Simulation summary

Q: What does r2SCAN+rVV10 give for an isolated TiO₂(101) slab of 6 cation layers cleaved from bulk anatase (I41/amd) (2×1 cell, bare, doped with 2 Ga for Ti and 1 O vacancy per 39 Å² cell, dopants in the middle layers) (remark: not checked against measurements)?
A: The mean effective coordination number of Ga is 5.0, the mean bond length of Ga is 1.910 Å, the mean Bader charge of Ga is 1.98 e, the shortest distance from Ga to Ga is 2.87 Å, the shortest distance from Ga to O vacancy is 2.11 Å and the mean change in the bond vectors far from the dopants is 0.02 Å.